| Formula | Case | Theory | Remark | Result |
|---|---|---|---|---|
| clean monoclinic HfO2(001) slab | surface Hf atom (bonded to 6 O; 0.8 Å below the adsorbate-free surface's top heavy atom) beside intact adsorbed BF3, adsorbate coverage of 0.95 per nm² | r2SCAN on r2SCAN+rVV10 geometries | the surface is metastable, as it has a lower form; partly dissociated, with a bond stretched by over 18%; at best metastable, as a reacted form is lower; a bond of the surface opens | ground-state q_Bader(Hf) 2.66 e; Bader charge on core-ionised Hf, counting the hole's positive charge 2.80 e |
| OH-terminated α-cristobalite SiO2(101) with 4.9 single Si-OH groups per nm² | band of the torsion of OH bonded to Si (the higher in wavenumber of 2 such; one mode per cell) at the reacting site after the step Hf-O-H* + InMe3 → Hf-O-InMe2* + CH4 (earlier: HfCl4 binds at O-H and loses Cl as HCl, then H2O replaces the grafted group's Cl with OH, releasing HCl (three times)), 1.6 nm² surface cell | rev-vdW-DF2 | not checked against measurements; the product may have lower forms | IIR per cell (E ⊥ surface) 0.6 km/mol |